{"formula": "α-cristobalite SiO2(101) with 4.9 single silanols per nm²", "case": "surface O atom (bonded to Si, and to Hf of the adsorbate; 0.3 Å below the adsorbate-free surface's top heavy atom) beside the adsorbed product of the step O-Hf(C5H5)(NMe2)2* + H → O-Hf(C5H5)(NMe2)* + HNMe2 (earlier: HfCp(NMe2)3 binds at O-H and loses NMe2 as HNMe2), coverage 0.61 per nm²", "xc": "r2SCAN+rVV10", "remark": "the product may have lower forms", "bond length O-Si [Å]": 1.60, "bond length O-Hf (to the adsorbate) [Å]": 1.98}